Computed values

- CsBa(CO3)F (P-6m2): DFT (r2SCAN) electron density of states mass 0.55 m_e, effective density of conduction states at 300 K 1e+19 per cm³, distance to the next conduction band 1.52 eV, hole mass 5.6 m_e, hole density of states mass 9.1 m_e, effective density of valence states at 300 K 6.9e+20 per cm³